Simulation summary

A H–Se defect pair (H_i–Se_S) in 2H-molybdenum disulfide [P63/mmc] (2H polytype, at the measured lattice, charge -1, atom: Mo with 5 S at 2.40 Å and 1 Se at 2.53 Å, 2.5 Å from the defect) was studied in HSE06 ΔSCF on r2SCAN geometries (remark: such values missed their lab check, which had only other elements), where its core-level Mo 3d binding-energy shift (relative to the perfect crystal) equals -0.22 eV.